First-principles data

Q: What does LAK with a full core hole on r2SCAN geometries give for an O atom (neighbours Ga at 1.83 Å (which has 4 O), Zn at 1.97 Å (3 O), In at 2.13 Å (4 O); 2.75 Å from the defect) at an O vacancy (charge 0; the missing O was bonded to 2 In and 1 Zn; nearest metals In at 1.7 Å, In at 1.9 Å, Zn at 2.0 Å, Zn at 2.9 Å and Ga at 3.6 Å) in amorphous In-Ga-Zn-O (In:Ga:Zn = 2:1:2) (remark: such values missed their lab check; a learned potential made the glass)?
A: The defect-induced shift of the same atom's O K-edge onset is -0.24 eV and the O K-edge XAS centroid shift vs. the same atom in the defect-free structure is -0.13 eV.

Task: estimate the CCSD(T)//ωB97X-D3(BJ) result for gas-phase CO⁺ formation via e⁻ + MnCl(CO)₃ → MnCl(CO)₂ + CO⁺ + 2e⁻ (remark: not checked against measurements; some of this molecule's thresholds have a large triples correction).
Answer: minimum energy thermochemically required for the reaction at 0 K 15.25 eV

Q: What does r2SCAN ΔSCF give for the Si_Al-Y_Al associate in wurtzite aluminum nitride (charge +1, atom: Si with 4 N at 1.73 to 1.79 Å, part of the defect) (remark: such values missed their lab check; the frozen core may make Si's shifts 10 to 20% too large)?
A: The ΔEB(Si 2p) relative to Si_Al (q = +1) is -0.15 eV, the Si 2p BE shift due to initial-state effects, relative to the Si-on-Al defect at q = +1 is -0.15 eV and the final-state contribution to the Si 2p core-level shift relative to Si on the Al site in charge state +1 is 0.00 eV.

Q: What does DD-PBE0 on HSE06 geometries give for the Fe_Ga-In_Ga associate in wurtzite gallium(III) nitride [P6₃mc, hexagonal] (charge 0, spin 5/2, about Cs symmetry, nucleus: In with 4 N at 2.10 to 2.11 Å, part of the defect, 3.21 Å from the atom with the most spin)?
A: The ¹¹⁵In nuclear quadrupole coupling constant is 26.7 MHz and the Voronoi atomic spin population ρ is 0.009 electrons.

Q: What does PW6B95-D3(BJ)//ωB97X-D3(BJ) give for the gas-phase ligand exchange TaH3Cp2 + Al(CH3)3 → TaH2(CH3)Cp2 + AlH(CH3)2 (remark: not checked against measurements)?
A: The 298 K activation enthalpy for the singlet channel measured from the separated-reactant asymptote is 95.6 kJ mol⁻¹.

Task: estimate the GGA-PBEsol result for perovskite-structured BaZrO₃ with 1 vacancy on the Ba sublattice and 1 on the O sublattice per 8 f.u. (lowest arrangement found, stress-free, space group Amm2, pseudocubic axes a ≤ b ≤ c, single domain at 0 K and fixed strain) (remark: the same calculation in r2SCAN+rVV10 missed its lab check).
Answer: lowest principal value of the static dielectric constant κ 37.8, intermediate principal static dielectric constant 40.2 and static relative permittivity εr (maximum principal value) 42.8

Task: estimate the HSE result for the C_O-Ti_Zr associate in monoclinic zirconium oxide [P2₁/c, monoclinic] (charge -1, spin 1/2, on the O site with 4 Zr at a mean 2.21 Å, about C1 symmetry, nucleus: Zr with 6 O at 2.04 to 2.32 Å and 1 C at 2.26 Å, 2.26 Å from the atom with the most spin) (remark: this charge is never the stable one).
Answer: Voronoi atomic spin population ρ 0.028 electrons, l = 0 projected spin population in the atom's PAW sphere 0.004 electrons, integrated p spin density inside the atomic PAW sphere 0.002 electrons, d-projected spin magnetization within the atom's PAW sphere 0.012 electrons and f-orbital spin population in the atom's PAW sphere 0.001 electrons

Q: What does RPBE//rev-vdW-DF2 give for the reaction Ir(cod)(Cp)* → Ir(cyclo[CCH2CH2CHCHCH2CH2CH])(Cp)* + H* on Ir(211) precovered with 5.5 H per nm² (1.82 nm² cell, cod: 1,5-cyclooctadiene) (remark: an adsorbate's ring lies on the surface, and has nearly left its metal; the barrier may be far too high, as the path may not begin at the reactant's lowest pose; the reactant is unbound in this method, so this means little)?
A: The energy barrier for the surface reaction from the adsorbed initial state is 0.51 eV.

Task: estimate the r2SCAN with semicore states result for an O atom (bonded to 3 In at 2.04 to 2.22 Å) in amorphous In-Ga-Zn-O (In:Ga:Zn = 4:1:1) (defect-free, quenched sample 7) (remark: such values missed their lab check; a learned potential made the glass).
Answer: nuclear quadrupole coupling constant C_Q of ¹⁷O 5.06 MHz

Q: What does rev-vdW-DF2 give for the reaction HCOOH* → HCO* + OH* on Rh(111) precovered with 1.9 (EtCp) per nm² (1.57 nm² cell) (remark: this method missed its lab check on clean surfaces' barriers)?
A: The energy barrier for the surface reaction from the adsorbed initial state is 0.38 eV and the reverse reaction barrier with respect to separately adsorbed products is 0.61 eV.

Q: What does HSE06 (relaxed in HSE06) give for O_i in amorphous InGaZnO₄ generated with a cooling rate of 3 K/ps (remark: a learned potential made the glass; not checked against measurements, and a related check on crystals missed)?
A: The standard deviation of the effective correlation energy (U) among sites is 0.33 eV.

Task: estimate the r2SCAN+rVV10 result for an N atom (bonded to 2 C and Si, and to Ta of the surface; one of 2 alike) of intact adsorbed SiH2(NEt2)2 on TaN(100) (cubic, clean, distorted) (coverage 0.65 per nm²) (remark: the thin slab distorts; the surface is metastable, as it has a lower form).
Answer: d_min(N–C) 1.49 Å, longest N-C bond distance 1.50 Å, length of the N–Si bond 1.84 Å, adsorbate–surface N–Ta bond length 2.49 Å and height along the surface normal, measured from the adsorbate-free slab's topmost heavy atom 1.8 Å

Q: What does LDA + Kubo-Greenwood on PBEsol geometries give for randomly distributed Ta_Al substitutional defects in NiAl (nickel monoaluminide) [Pm3̄m, cubic] (11.8 per 100 lattice sites, or 24% of the Al sites, begun with parallel moments, atoms at rest, averaged over directions, two spin channels in parallel) (remark: spin mixing could raise it)?
A: The electrical resistivity in the T → 0 limit is 109 micro-ohm cm and the residual resistivity per unit defect concentration is 9.2 μΩ cm per % of sites.

Q: What does rev-vdW-DF2 give for a SnS₂-supported ZrSSe layer (Se-Zr-S upward) in AbC CaB registry (sites lettered from the bottom, anions in capitals, strained to a common lattice) (remark: not checked against measurements)?
A: The change in electrostatic potential from the bottom vacuum to the top vacuum is -77.1 mV.

Q: What does PBEsol ΔSCF on r2SCAN+rVV10 geometries give for an O atom (in C11H10Co2O5; bonded to C, and to Ti of the surface; O-C 1.19 Å, O-surface Ti 2.28 Å; one of 3 alike) of the adsorbed product of the step CCTBA → CO* + C11H10Co2O5* (CCTBA dissociates at its Co-C bond) on bare TiN(100) (coverage 0.86 per nm²) (remark: its lab check passed, but had no case like this; the product may have lower forms)?
A: The O 1s core-level binding energy (CLBE, Fermi-level reference, aligned to one measured peak) is 532.95 eV.

Q: What does r2SCAN+rVV10//rev-vdW-DF2 give for HF adsorbed on the Co/Si-terminated CoSi₂(110) surface (remark: the same calculation in rev-vdW-DF2 missed its lab check on binding energies)?
A: The Gibbs free energy change on adsorption (harmonic) at 200 °C and 10 Pa is 0.63 eV, the Gibbs free energy change on adsorption (harmonic) at 300 °C and 10 Pa is 0.82 eV and the Gibbs free energy change on adsorption (harmonic) at 400 °C and 10 Pa is 1.00 eV.